Calculated properties

| Compound | System | Theory | Remark | O K-edge XAS onset shift vs. the same atom in the defect-free structure [eV] | O K-edge XAS centroid shift vs. the same atom in the defect-free structure [eV] |
|---|---|---|---|---|---|
| InGaZnO<sub>4</sub> with an amorphous structure | O atom (neighbours Ga at 1.93 Å (which has 5 O), Zn at 2.15 Å (4 O), In at 2.23 Å (6 O), In at 2.23 Å (4 O); 2.47 Å from the defect) at an O vacancy (charge +2; the missing O was bonded to 1 In, 1 Ga and 1 Zn; nearest metals Ga at 2.1 Å, Zn at 2.1 Å, In at 2.5 Å, Ga at 3.0 Å and Zn at 3.4 Å) | r2SCAN with a full core hole | such values missed their lab check; a learned potential made the glass | 0.08 | 0.00 |